DFT results

Task: estimate the RPBE//rev-vdW-DF2 result for HF adsorbed at the Ru/Si-terminated (110) face of CsCl-type RuSi (remark: the same calculation in rev-vdW-DF2 missed its lab check on binding energies).
Answer: ΔG of adsorption at 200 °C and a pressure of 10 Pa, harmonic adsorbate model 0.83 eV, ΔG of adsorption at 300 °C and a pressure of 10 Pa, harmonic adsorbate model 1.01 eV and ΔG of adsorption at 400 °C and a pressure of 10 Pa, harmonic adsorbate model 1.18 eV

Q: What does PBEsol on r²SCAN+rVV10 geometries give for an unsupported 8-cation-layer (011) slab cleaved from ferroelectric o-ZrO2 (Pca21) (polarization axis c, -1.5% applied biaxial strain, adsorbate-free, faces identified by their as-cleaved polarity) (remark: not checked against measurements)?
A: The E_bulk(parent crystal, same strain) − E_bulk(monoclinic P21/c, unstrained) is 63.0 meV per cation.

Task: estimate the r²SCAN result for the polar Pca2₁ phase of ZrO2 with 6.25 cat.% Ge ((001) film, biaxial strain ε = -1%, one Zr30Ge2O64 quasirandom cell, lowest-lying unconstrained +P to −P path found, 32 f.u.) (remark: not checked against measurements; the path passes a structure below both polar states).
Answer: polarisation switching barrier 6.4 meV per formula unit

Q: What does ωB97M-V//ωB97X-D3(BJ) give for the gas-phase dissociative ionization e⁻ + MgCp(NHMe) → MgCp + NHMe⁺ (rearranged) + 2 e⁻ (remark: not checked against measurements)?
A: The thermochemical reaction threshold ΔE(0 K) is 9.17 eV.

Task: estimate the RPBE//rev-vdW-DF2 result for the reaction Sc(Me-amd)3* → Sc(Me-amd)2* + Me-amd* on Al/Sc-terminated Al3Sc(111) (Me-amd: N,N'-dimethylacetamidinate).
Answer: E_TS − E(gas-phase reactant) 0.43 eV

Task: estimate the B3LYP-D4/C-PCM with no outer waters result for CdF2(OH)(H2O)⁻ (aq) (distorted tetrahedral, singlet).
Answer: internuclear distance between the most positively charged H and the O bonded to it 0.971 Å, ZPE correction 97.6 kJ mol⁻¹ and ligancy of Cd 4

Task: estimate the ωB97M-V//ωB97X-D3(BJ) result for the gas-phase dissociation W(CO)4(N2)⁺ → W(CO)3(N2)⁺ + CO (remark: not checked against measurements; far from the other functionals).
Answer: 0 K dissociation energy 1.71 eV

Q: What does RPBE+D4 give for H at the coincidence interface of Ru(0001) with two sheets of graphene (a single solute atom per 0.82 nm², 13:16 in-plane cell ratio, misoriented by 13.9°, graphene strained -1%/-1%) (remark: not checked against measurements; an idealized interface, with no sites tried inside the graphene)?
A: The solute trapping energy at the most stable trap site relative to an interstitial site in bulk Ru, negative if trapped is -0.35 eV.